SO₃ (#14), -2% uniaxial strain along [001] by SevenNet-0+D3(BJ) (machine-learned potential) -> energy relative to the unstrained structure 0.422 meV atom⁻¹, stress along the uniaxial loading direction (positive for tension) -0.550 GPa
CdZrSi₂O₇ (#5), -3% uniaxial strain along [100] by MACE-MPA-0 (machine-learned potential) -> energy relative to the unstrained structure 5.832 meV atom⁻¹, stress along the uniaxial loading direction (positive for tension) -4.848 GPa
LuScSi (#139), -1% biaxial strain in the (001) plane by CHGNet 0.3.0 (machine-learned potential) -> energy relative to the unstrained structure 1.343 meV atom⁻¹, mean in-plane normal stress in the tension-positive convention -0.985 GPa
RuCo2NiAl4 (P4/mmm), +2.4% biaxial strain in the (100) plane, other dimensions held by SevenNet-0 (machine-learned potential) -> energy relative to the unstrained structure 16.10 meV atom⁻¹, mean in-plane normal stress in the tension-positive convention 8.174 GPa
ScAlCl₆, two-dimensional (2D) nanosheet, +3% biaxial strain in its plane by LDA -> energy relative to the unstrained structure 9.213 meV atom⁻¹, avg. in-plane σ_2D (tension > 0) 1.183 N/m
Ti₂Ga (#63), +1.5% shear strain between [001] and [100] by PET-OMat-S (machine-learned potential) -> energy relative to the unstrained structure 0.730 meV atom⁻¹, shear stress τ 0.967 GPa
Mg₂Ir₂Ga₃ (#12), -2.4% biaxial strain in the (001) plane by PET-OMat-S (machine-learned potential) -> energy relative to the unstrained structure 8.387 meV atom⁻¹, mean in-plane normal stress in the tension-positive convention -3.383 GPa
Cr₅Ir (#123), -1.5% biaxial strain in the (001) plane by MACE-MPA-0 (machine-learned potential) -> energy relative to the unstrained structure 4.260 meV atom⁻¹, mean in-plane normal stress in the tension-positive convention -3.590 GPa
KReBr₆ (#148), -3% biaxial strain in the (0001) plane, other dimensions held by PET-OMat-S (machine-learned potential) -> energy relative to the unstrained structure 4.122 meV atom⁻¹, mean in-plane normal stress in the tension-positive convention -0.689 GPa
ZrTa₂Fe₃ (#123), +1.2% biaxial strain in the (001) plane by PBEsol -> energy relative to the unstrained structure 3.939 meV atom⁻¹, mean in-plane normal stress in the tension-positive convention 3.676 GPa
AuAsS (Pca21), -1.5% biaxial strain in the (001) plane by rev-vdW-DF2 -> energy relative to the unstrained structure 3.612 meV atom⁻¹, mean in-plane normal stress in the tension-positive convention -1.736 GPa
TaNb6 (I4/mmm), +1.6% biaxial strain in the (001) plane by PBEsol (remark: doubtful) -> energy relative to the unstrained structure 5.551 meV atom⁻¹
BaPdGa₆ (#123), +1% biaxial strain in the (001) plane by r2SCAN -> energy relative to the unstrained structure 1.300 meV atom⁻¹, mean in-plane normal stress in the tension-positive convention 1.080 GPa
rhombohedral LaCoO₃, +1% biaxial strain in the (0001) plane by r2SCAN -> energy relative to the unstrained structure 2.323 meV atom⁻¹, mean in-plane normal stress in the tension-positive convention 3.595 GPa
Ruddlesden-Popper Ba₂ZrO₄, +4.5% shear strain between [001] and [100] by SevenNet-l3i5 (machine-learned potential) -> energy relative to the unstrained structure 5.241 meV atom⁻¹, shear stress τ 2.106 GPa
Ga₇N₃As₃Sb (#44), +2% uniaxial strain along [100], other dimensions held by PET-MAD-S 1.6 (machine-learned potential) -> energy relative to the unstrained structure 3.357 meV atom⁻¹, stress along the uniaxial loading direction (positive for tension) 2.996 GPa
CsICl₆ (#148), -3% biaxial strain in the (0001) plane by PET-MAD-S 1.6 (machine-learned potential) -> energy relative to the unstrained structure 3.953 meV atom⁻¹, mean in-plane normal stress in the tension-positive convention -0.738 GPa
ZnIn₂GeO₆ (#146), -2.4% uniaxial strain along [0001], other dimensions held by MACE-MPA-0+D3(BJ) (machine-learned potential) -> energy relative to the unstrained structure 4.201 meV atom⁻¹, stress along the uniaxial loading direction (positive for tension) -5.010 GPa
InGeP (#156), +1.5% biaxial strain in the (0001) plane by PBEsol+D3(BJ) -> energy relative to the unstrained structure 4.666 meV atom⁻¹, mean in-plane normal stress in the tension-positive convention 2.073 GPa
TiNiZn₅ (#123), +2.4% biaxial strain in the (001) plane by PBEsol (remark: doubtful) -> energy relative to the unstrained structure 3.684 meV atom⁻¹
anatase TiO₂, +2.25% shear strain between [001] and [110] by PBEsol -> energy relative to the unstrained structure 0.829 meV atom⁻¹, shear stress τ 1.032 GPa
Rb₂SbSeCl₅ (#107), +2.25% shear strain between [110] and [001] by r2SCAN -> energy relative to the unstrained structure 0.414 meV atom⁻¹, shear stress τ 0.195 GPa
Na₂H₁₆SO₁₂ (#2), +2.25% biaxial strain in the (001) plane by rVV10 -> energy relative to the unstrained structure 1.300 meV atom⁻¹, mean in-plane normal stress in the tension-positive convention 1.048 GPa
LaHgSbS (#166), -2.4% biaxial strain in the (0001) plane by PET-OMat-S+D3(BJ) (machine-learned potential) -> energy relative to the unstrained structure 12.18 meV atom⁻¹, mean in-plane normal stress in the tension-positive convention -3.036 GPa